DFT results

As$_{2}$Se$_{3}$ in non-crystalline form, reaction As-Se + H2 → As-H + H-Se of one molecule with one As-Se bond, one 2.52-Å bond, selected as giving a low product energy, whose attacked As carries 3 Se and whose leaving Se carries 2 As set at 87° to the bond, molecule beside it prior to reaction; r2SCAN+rVV10 (remark: a learned potential made the glass); q$_{Bader}$(attacked As) 0.54 e; Bader charge q(Se) of the leaving atom -0.42 e; Bader charge q of the attacking H from the incoming molecule -0.04 e; net Bader charge on the transferring H 0.01 e